DFT (PBEsol) predicts that MnGe2SeTe2 (space group Immm) (remark: not the ground state) has an atomic volume of 24 Å³/atom.

Stillinger-Weber (force field) gives CdHg3S3Se (space group Amm2) (remark: without LO-TO splitting) a highest-frequency Γ mode without LO–TO splitting of 351 cm⁻¹.

SevenNet-l3i5 (machine-learned potential) predicts that TaNb2Mo8 (space group C2/m) (remark: without LO-TO splitting) has a highest-frequency Γ mode without LO–TO splitting of 223 cm⁻¹.

MACE-MPA-0 (machine-learned potential) gives ScLaRu2O6 (space group C2/m) a lowest Γ-point phonon frequency excluding acoustic modes (imaginary reported as negative) of -262.1 cm⁻¹.

rev-vdW-DF2 gives MgHg2ZnO4 (space group Pmm2) a mean density of states in a window of roughly ±0.2 eV centred on EF of 0.131 states/eV per atom.

DFT (PBEsol) predicts that MnPd5As (space group P4/mmm) ((001) biaxial strain, ε = -3%) (remark: not the ground state) has a strain perpendicular to the (001) plane of 3.699 %.

DFT (PBEsol) gives Cu4AuIn (space group C2/m) an E_f of 0.0 eV/atom.

r2SCAN meta-GGA gives Y2Ga2Si2N (space group I4/mmm) an atomic volume of 18 Å³/atom.

HSE06 hybrid DFT predicts that MnFe5CoGe (space group Cm) has a computed electronic band gap of 0.0 eV.

DFT (PBEsol) gives Ga6N4PAs (space group P3m1) an atomic volume of 14 Å³/atom.

r2SCAN meta-GGA gives Mg5Ni6Al (space group Immm) a volumetric mass density of 5.198 g/cm^3, an average distance from each atom to its closest neighbor of 2.528 Å, a cell parameter a of 4.255 Å, a b of 5.891 Å, a length of lattice vector c of 12.76 Å and an average distance from the Ni site to its first coordination shell of 2.708 Å.

r2SCAN meta-GGA predicts that Be3CdHg3S7 (space group R3m) has a cell parameter a of 3.810 Å, a length of lattice vector c of 68.75 Å, a volumetric mass density of 5.566 g/cm^3, an average distance from each atom to its closest neighbor of 2.264 Å, a shortest Hg–neighbor distance in the first coordination shell of 2.456 Å and a distance from mercury to the furthest atom in its first coordination sphere of 2.544 Å.

HSE06 hybrid DFT predicts that Ga (gallium) (space group Pm-3n) (remark: doubtful: the k-mesh, or the interpolation on it, may be too coarse) has a mean density of states in a window of roughly ±0.2 eV centred on EF of 0.406 states/eV per atom.

WC gives ScCuPb (space group P-62m) (+1.6% biaxial strain in the (10-10) plane) a mean density of states in a window of roughly ±0.2 eV centred on EF of 0.228 states/eV per atom.

r2SCAN+D3(BJ) gives TaSe5 (space group Cmcm) a mean density of states in a window of roughly ±0.4 eV centred on EF of 0.333 states/eV per atom.

r2SCAN+D3(BJ) predicts that VSb3S8 (space group R-3m) has a volumetric mass density of 4.175 g/cm^3, an average distance from each atom to its closest neighbor of 2.489 Å, a cell parameter a of 7.257 Å, a length of lattice vector c of 17.60 Å and a mean bond length between the S site and its 3 nearest neighbours of 2.540 Å.